compound; symmetry; system; theory; remark; result
ZrNbCN (11-20) surface; P3m1; 6.2 Å slab; GGA-PBEsol; -; "⟨dNN⟩ 2.102 angstrom; slab thickness between the outermost nuclei 4.756 angstrom; closest atom–atom distance 2.029 angstrom"
In5N2P2As (100) surface; I-4m2; 7.9 Å slab; GGA-PBEsol; -; "⟨dNN⟩ 2.303 angstrom; slab thickness between the outermost nuclei 7.379 angstrom; closest atom–atom distance 2.121 angstrom"
MoAl12 (001) surface; Im-3; 11.4 Å slab; GGA-PBE; -; "⟨dNN⟩ 2.705 angstrom; slab thickness between the outermost nuclei 10.09 angstrom; closest atom–atom distance 2.634 angstrom"
tetragonal WSi2; I4/mmm; (001) surface, 11.8 Å film; GGA-PBE; -; "⟨dNN⟩ 2.574 angstrom; slab thickness between the outermost nuclei 10.35 angstrom; closest atom–atom distance 2.547 angstrom"
Fe2Co; -; (001) film, about 12 Å thick ({110} on the underlying cubic axes), with Mo for the outermost Fe; GGA-PBE; -; "⟨dNN⟩ 2.451 angstrom; thickness excluding van der Waals radii 10.45 angstrom; nearest-neighbor distance between a substituted site and the rest of the film 2.634 angstrom"
CdZnTe2 (11-20) surface; R3m; 4.4 Å slab; GGA-PBEsol; -; "⟨dNN⟩ 2.612 angstrom; slab thickness between the outermost nuclei 2.921 angstrom; closest atom–atom distance 2.558 angstrom"
W2Mo5; -; slab cut parallel to the (001) plane, ~10 Å slab cut parallel to {411} of the cubic parent structure, with Nb occupying the outermost Mo sites; GGA-PBE; -; "⟨dNN⟩ 2.664 angstrom; thickness excluding van der Waals radii 9.517 angstrom; nearest-neighbor distance between a substituted site and the rest of the film 2.651 angstrom"
Hf3Ge2; P4/mbm; (100) surface, 10.7 Å film; GGA-PBEsol; -; "⟨dNN⟩ 2.683 angstrom; slab thickness between the outermost nuclei 9.217 angstrom; closest atom–atom distance 2.591 angstrom"
α-cristobalite SiO2; P41212; (001) surface, 10.6 Å film; GGA-PBE; -; "⟨dNN⟩ 1.600 angstrom; slab thickness between the outermost nuclei 9.931 angstrom; closest atom–atom distance 1.527 angstrom"
FeVSi2 (100) surface; P21; 4.6 Å slab; GGA-PBEsol; doubtful; "⟨dNN⟩ 2.243 angstrom; slab thickness between the outermost nuclei 2.704 angstrom; closest atom–atom distance 2.181 angstrom"
Ni3C (10-10) surface; R-3c; 3.9 Å slab; GGA-PBEsol; -; "⟨dNN⟩ 1.800 angstrom; slab thickness between the outermost nuclei 2.640 angstrom; closest atom–atom distance 1.770 angstrom"
W2MoSi6 (001) surface; C222; 6.6 Å slab; GGA-PBE; -; "⟨dNN⟩ 2.536 angstrom; slab thickness between the outermost nuclei 4.545 angstrom; closest atom–atom distance 2.454 angstrom"
CoNiSi4 (11-20) surface; R-3m; 5.7 Å slab; GGA-PBE; -; "⟨dNN⟩ 2.319 angstrom; slab thickness between the outermost nuclei 3.878 angstrom; closest atom–atom distance 2.301 angstrom"
Mo2SSe3; C2/m; 2D sheet, thickness 1 layer; PBE+D3(BJ); -; "⟨dNN⟩ 2.465 angstrom; thickness excluding van der Waals radii 3.402 angstrom; lattice parameter along the a axis 3.247 angstrom; b 5.620 angstrom"
RuRhAl2; P4/mmm; (110) surface, 6.3 Å film; GGA-PBEsol; -; "⟨dNN⟩ 2.548 angstrom; slab thickness between the outermost nuclei 4.202 angstrom; closest atom–atom distance 2.525 angstrom"
V2B3 (001) surface; Cmcm; 6.0 Å slab; GGA-PBE; -; "⟨dNN⟩ 1.922 angstrom; slab thickness between the outermost nuclei 4.527 angstrom; closest atom–atom distance 1.709 angstrom"